[HSE06 (partly with r2SCAN force constants) + T-matrix and Boltzmann transport] 4H-silicon carbide in P6₃mc, #186, Er substitutional on Si, 4H structure, k site of the Si sublattice, defect charge -1, phonon-carrier scattering excluded, isotropic average (remark: the same calculation in r2SCAN missed its lab check on dopants that give free carriers; the defect's scattering is probably a little low; from a small supercell, whose images affect the defect strongly): lattice thermal conductivity at 300 K for a defect concentration of 1 × 10¹⁷ cm⁻³ = 467 W m-1 K-1, phonon thermal conductivity at 300 K and a defect density of 1 × 10¹⁸ cm⁻³ = 436 W m-1 K-1, κ_lat(300 K) at a defect concentration of 1×10¹⁹ cm⁻³ = 319 W m-1 K-1, lattice thermal conductivity κ_L (300 K, 1e20 defects/cm³) = 136 W m-1 K-1
[r2SCAN + T-matrix and Boltzmann transport] aluminum nitride, Ge substitutional on Al, charge state -1, free-carrier scattering neglected, defect concentration 1 × 10²⁰ cm⁻³, directionally averaged (remark: this method missed its lab check on dopants that give free carriers): κ_lat at 300 K with the defects modeled as pure mass disorder = 188 W m-1 K-1